Computed values

| Crystal | Case | Functional | Remark | A_iso(¹¹⁵In) [MHz] | Weakest principal hyperfine coupling to the indium-115 nucleus [MHz] | Intermediate-magnitude principal value of the ¹¹⁵In hyperfine tensor [MHz] | ¹¹⁵In hyperfine coupling tensor principal component (largest in magnitude) [MHz] |
|---|---|---|---|---|---|---|---|
| a-InGaZnO4 at a low density of 5.53 g/cm³ | In atom (neighbours O at 2.05, 2.30, 2.33 and 2.35 Å; nearest metal In at 3.22 Å; 2.09 Å from the defect) with the most spin in its sphere at an O vacancy (charge +1; the missing O was bonded to 3 In; nearest metals In at 2.1 Å, In at 2.3 Å, In at 2.4 Å, Ga at 3.6 Å and Zn at 3.7 Å) | DFT (r2SCAN) | not checked against measurements; a learned potential made the glass; this method's Ga and In couplings were 30 to 70% too small in two measured radicals; the isotropic part lacks core polarization; this form is never the stable one in HSE06 | 5000 | 4939 | 4943 | 5117 |